DFT results

Calculations on gold gallium sulfide (AuGaS$_2$) (P3m1) with r2SCAN yield a formation enthalpy of -0.34 eV/atom.
With r2SCAN, we obtain for Mg$_2$GeSiN$_4$ (Pc) a formation enthalpy of -1.05 eV/atom.
With r²SCAN+rVV10, we obtain for GdGaO3 (Pnma) a formation enthalpy of -3.02 eV/atom.
Calculations on Mo3Te4 (R-3) with PBEsol yield a formation enthalpy of -0.26 eV/atom.